Q: What does transition-state theory on HSE06-D3(BJ)//r²SCAN+rVV10 with a CCSD(T) cluster correction give for the etch step (*NH)SiF2(CH3) + HF(g) + H2O(g) → *NH2 + H2O(g) + SiF3(CH3)(g) (HF breaking the last Si-N back bond, with H2O as the proton's relay) on α-cristobalite SiO₂(101) slab terminated by 4.9 single Si–OH groups per nm² of surface (1.63 nm² cell) (remark: r2SCAN+rVV10 missed its lab check on barriers)?
A: The log10 of the rate constant in s⁻¹ for reaction from the adsorbed state at 25 °C is -1.4, the log10 of the rate constant in s⁻¹ for reaction from the adsorbed state at 250 °C is 4.1 and the log10 of the rate constant in s⁻¹ for reaction from the adsorbed state at 600 °C is 7.0.